{"formula": "B–O bond-breaking reaction between the borosilicate glass model cluster [B(OH)F2-OSiH3]⁻ and HF2⁻ in aqueous medium", "case": "3 further explicit waters, etchant at 1 mol/L, dissociative path", "xc": "r2SCAN-D4/SMD//B3LYP-D4", "remark": "this method missed its lab check; continuum solvation is poor at so high a charge; rough, as its top isn't a saddle", "ΔG‡ at 25 °C (maximum rise in G from the reactants or any prior minimum) [kJ/mol]": 77.6, "common logarithm of the transition-state theory (TST) rate per bond per second in 1 molar etchant at 25 °C": -0.8}
{"formula": "complex of one oxygen vacancy and 2 hydrogen atoms near the a-HfO2/a-InGa3Zn2O8 interface", "case": "0.2 Å into the amorphous HfO2 from interface 1", "xc": "hybrid DFT (HSE06)", "remark": "one site in one model; includes a wider rearrangement of the stack; a lower structure may be missing; the passivant doesn't stay bonded at the defect; not checked against measurements", "defect passivation energy, H2 molecule reference, mid-gap Fermi level of amorphous InGa3Zn2O8 (negative = energy released) [eV]": -3.58}
{"formula": "wurtzite ZnO", "sg": "P63mc", "case": "Cd on Zn's site, neutral, averaged over directions", "xc": "PBEsol (partly with r2SCAN force constants) + T-matrix and Boltzmann transport", "remark": "the same calculation in r2SCAN missed its lab check", "threshold defect concentration (10% decrease in lattice thermal conductivity κ_lat, 300 K) [cm⁻³]": 1.7e+19, "threshold defect concentration (50% decrease in lattice thermal conductivity κ_lat, 300 K) [cm⁻³]": 4.1e+20}
{"formula": "polar orthorhombic (Pca21) Hf0.5Zr0.5O2 with Sc on 6.25% of the cation sites and compensating vacancies on 1.56% of the O sites", "case": "(111) film at -2% biaxial strain, one quasi-random Hf15Zr15Sc2O63 cell, single domain, axis 1 the long one and 3 along the polarization as counted from fluorite", "xc": "DFT (LDA)", "remark": "not checked against measurements", "elastic modulus C44 [GPa]": 86, "elastic modulus C55 [GPa]": 96, "elastic modulus C66 [GPa]": 131}